Simulation summary

* a-InGaZnO (In:Ga:Zn = 4:1:1), Ga atom (bonded to 4 O; 2.85 Å from the defect) at an O vacancy with one H 4.2 Å away (charge -1; as H on metal; the missing O was bonded to 1 In and 2 Ga; the metals nearest to the vacant site are Zn at 1.7 Å, In at 1.8 Å, In at 2.3 Å, In at 2.4 Å and Ga at 3.5 Å): HSE06 on r²SCAN geometries (remark: such values missed their lab check; a learned potential made the glass; metals trap two of the electrons, and in HSE06 such forms are almost never as stable as charge +1) ⁷¹Ga quadrupole coupling constant (C_Q) 19.6 MHz
* bare Ir(111) surface, N atom (bonded to H and 2 C, and to Ir of the surface) of intact adsorbed HNEt2, coverage 0.98 × 10¹⁴ cm⁻²: r²SCAN ΔSCF on r²SCAN+rVV10 geometries (remark: not checked against measurements) core-level N 1s binding-energy shift (relative to N bonded to H and 2 C in gaseous HNEt2, after adding the adsorbate-free surface's work function) 0.74 eV, initial-state part of the N 1s shift (relative to N bonded to H and 2 C in gaseous HNEt2, after adding the adsorbate-free surface's work function) 3.75 eV, final-state (screening) part of the N 1s shift (relative to N bonded to H and 2 C in gaseous HNEt2, after adding the adsorbate-free surface's work function) -3.01 eV
* MoH2(NH3)Cp2 adsorbed on Mo/N-terminated β-Mo2N(001): rev-vdW-DF2 (remark: an adsorbate's ring lies on the surface, and has nearly left its metal) shortest Mo(adsorbate)–Mo(surface) bond length 2.63 angstrom, smallest bond length between C of the adsorbate and Mo of the surface 2.31 angstrom, smallest bond length between H of the adsorbate and Mo of the surface 1.85 angstrom, longest carbon-carbon bond length in the adsorbate 1.50 angstrom, longest intra-adsorbate Mo-C bond length 2.63 angstrom, longest intra-adsorbate Mo-H bond length 1.89 angstrom
* H₂* → 2 H* on Me-amd-precovered Rh(111) (2.5 Me-amd nm⁻²), 1.57 nm² cell, Me-amd: N,N'-dimethylacetamidinate: rev-vdW-DF2 (remark: this method missed its lab check on clean surfaces' barriers) activation barrier for the back reaction starting from separately adsorbed products 0.67 eV, apparent activation energy relative to the gas-phase reactant -0.34 eV
* the reaction SiH2I2* → SiHI2* + H* on Si-terminated NiSi2(111) precovered with 5.2 CH2CHCH2 per nm², 1.15 nm² cell: r²SCAN+rVV10//rev-vdW-DF2 (remark: the same calculation in rev-vdW-DF2 missed its lab check on clean surfaces' barriers; the layer has a lower arrangement that the search missed; the surface itself rearranges; the search may have missed a lower arrangement of the layer; the barrier may be too low, as DFT didn't follow the whole path) apparent activation energy relative to the gas-phase reactant 0.66 eV
* IGZO (InGaZnO₄) (P2/m), complex formed by substitutional N on the O site and substitutional Sn on the In site, ordered cation sublattice, In site [6 O, avg. 2.19 Å] and O site [1 Ga + 3 In, avg. 2.15 Å], net moment 1 μB (charge +1) and 0 μB (charge 0): DD-r²SCAN (remark: the pair isn't bound at some charges) trap level Et − Ev (+/0) 1.64 eV, trap depth Ec − Et (+/0) 2.44 eV
* amorphous indium-gallium oxide (2:1 In:Ga), O atom (bonded to 2 In and 1 Ga; to 3 In and 1 Ga without the defect; 1.78 Å from the defect) at an O vacancy (charge +2; the missing O was bonded to 2 In and 1 Ga; nearest metals Ga at 2.0 Å, In at 2.3 Å, In at 2.5 Å, Ga at 2.7 Å and In at 3.0 Å): r²SCAN (remark: not checked against measurements; a learned potential made the glass; without the cell's charged background, about 0.2 eV higher per unit of positive charge; with the core hole its sign may differ) O 1s BE shift (initial state only) vs. mean O BE of the defect-free film -0.33 eV, O 1s binding energy shift in the initial-state approximation, relative to the same atom without the defect -0.30 eV
* gas-phase oxygen atom transfer (OAT) reaction of Pt(PF₃)₃ with N₂O forming PtO(PF₃)₃ and N₂: PBE0-D3(BJ)//ωB97X-D3(BJ) (remark: the same calculation in ωB97M-V missed its lab check on transition metals' reaction enthalpies; a species has a lower, rearranged form; strong spin-orbit coupling is left out; a species is a high-lying triplet, not what would really form) ΔH of reaction at 298 K 98.8 kJ mol⁻¹
* 2H-molybdenum diselenide, substitutional Pb on the Mo site: r²SCAN+rVV10 with HSE06 band edges (remark: a further charge may be stable) lowest stable defect charge state -2 e
* gallium antimonide (GaSb) (F4̄3m), sheared along [110] on (001), cell otherwise free to relax: r²SCAN length of the most stretched Ga–Sb bond at 17.5% shear strain 2.777 angstrom, length of the most stretched Ga–Sb bond at 21% shear strain 2.809 angstrom, length of the most stretched Ga–Sb bond at 24.5% shear strain 2.843 angstrom, length of the most stretched Ga–Sb bond at 28% shear strain 2.882 angstrom, length of the most stretched Ga–Sb bond at 31.5% shear strain 2.914 angstrom, length of the most stretched Ga–Sb bond at 35% shear strain 2.905 angstrom
* amorphous gallium-zinc oxide (1:1 Ga:Zn), O atom (neighbours Ga at 1.85 Å (which has 4 O), Ga at 1.92 Å (4 O), Ga at 2.01 Å (5 O), Zn at 2.22 Å (4 O); 2.58 Å from the defect) at an O vacancy (charge +2; the missing O was bonded to 1 Ga and 3 Zn; nearest metals Ga at 2.1 Å, Zn at 2.2 Å, Zn at 2.2 Å, Zn at 2.2 Å and Ga at 3.0 Å), broadening of 1 eV, energy axis shifted so the ZnO peak matches experiment: r²SCAN with a full core hole (remark: such values missed their lab check; a learned potential made the glass; includes a lasting rearrangement of the glass) oxygen K-edge XAS onset (0.25 Mb cross-section threshold) 533.18 eV, E_centroid (O K-edge XAS, 528–548 eV) 538.91 eV, O K-edge XANES peak energy (peak 1 of 3) 535.1 eV, energy of the 2nd of 3 peaks in the O K-edge XANES 537.3 eV, O K-edge XANES peak position (peak 3 of 3) 538.8 eV
* hexagonal gallium(III) nitride, complex formed by substitutional Mn on the Ga site and substitutional S on the N site, charge +1, spin 2, about Cs symmetry, nucleus: N with 4 Ga at 1.96 to 1.98 Å, 2.75 Å from the atom with the most spin: PBEsol on HSE06 geometries ¹⁴N isotropic hyperfine coupling constant 4.40 MHz, ¹⁴N anisotropic hyperfine constant b (A∥ = a + 2b) 0.50 MHz, ¹⁴N NQCC 0.22 MHz, atomic spin population (Voronoi partitioning) 0.030 electrons